[r²SCAN ΔSCF] amorphous InGaZnO4 (cooled at 3 K/ps), In atom (neighbours O at 2.05, 2.09, 2.16, 2.30, 2.36 and 2.42 Å; nearest metal Zn at 3.00 Å), defect-free, quenched sample 3 (remark: not checked against measurements; a learned potential made the glass): indium 3d core-level binding energy minus its mean value in the film without defects = -0.06 eV